DFT results

Task: estimate the LDA result for a (100)-oriented surface of SnLi2O3 in #36 (15.1 Å film) (remark: doubtful: it includes the strain energy of another functional's geometry).
Answer: surface energy 0.70 J/m^2

Task: estimate the optB86b-vdW result for a (11-20)-oriented surface of Ga4ZnAs4S in #160 (7.9 Å film) (remark: doubtful: it includes the strain energy of another functional's geometry).
Answer: surface energy 0.71 J/m^2